Simulation summary

## tetragonal BaSrBi6 (P4/mmm), ε_[100] = -1%, uniaxial
PBE results
volume: 34 Å³ per atom

## Al3PAs2 (Imm2)
PBE results
bulk modulus: 72 GPa

## HfVN2F2 (Pm)
PBEsol results
lattice constant a: 4.774 Å
lattice constant b: 3.180 Å
lattice constant c: 4.810 Å
density: 6.720 g/cm³
mean distance to the nearest neighbour: 1.970 Å
β of the conventional cell: 90.27 °

## BO2N, two-dimensional (2D) nanosheet, uniaxial strain of +1% in the sheet plane, transverse to the shortest primitive vector, no Poisson relaxation
PBEsol results
remark: without LO-TO splitting
highest zone-center phonon frequency: 1326 cm⁻¹

## cubic BaSrCrBiSe6 (F-43m)
PBEsol results
remark: doubtful: it includes the strain energy of another functional's geometry
formation energy: -0.7 eV per atom

## cubic YPtBi (F-43m), ε_[111] = -1%, uniaxial
PBE results
lowest optical phonon at the zone centre (negative if imaginary): 107.9 cm⁻¹

## 6H-SiC (P63mc), started as P63mc (form 1)
HSE06+D4 results
calculated smallest direct gap: 4.149 eV
experiment: SiC (3C, F-43m): smallest direct gap = 5.8 eV (X5v-X1c critical point transition, assigned with band calculation, reflectivity)

## cubic Al3InAs4 (P-43m)
PBE+D3 results
calculated smallest direct gap: 1.288 eV

## tetragonal TaRuCoAl (P4mm), at 2 gigapascals
PBEsol results
density of states within about 0.2 eV of the Fermi level: 0.568 states/eV per atom
mean Fermi velocity: 3.319 10⁵ m/s

## β-tin Si (I41/amd), ε_[110] = +1.5%, uniaxial
MACE-MPA-0 (machine-learned potential) results
remark: without LO-TO splitting
highest zone-center phonon frequency: 248 cm⁻¹
experiment: unstrained Si (diamond, Fd-3m): highest zone-centre phonon = 519.5 cm⁻¹ (Raman)

## tetragonal HfZr3O8 (I-42m)
HSE06@PBE results
calculated smallest direct gap: 6.230 eV

## orthorhombic MnFe2 (Fmmm), (010) in-plane biaxial strain of +1.6%
MEAM (force field) results
volume: 12 Å³ per atom